* rhombohedral CuGeSbTe (R3m), +1.2% shear deformation between [0001] and [11-20]: PET-OMAD-S (machine-learned potential) (remark: without LO-TO splitting) top zone-centre optical mode 231 cm^-1
* monoclinic ordered Cs0.25Rb0.25Li0.5Br0.25Cl0.75 (Cm): PET-MAD-S 1.6 (machine-learned potential) (remark: without LO-TO splitting) top zone-centre optical mode 366 cm^-1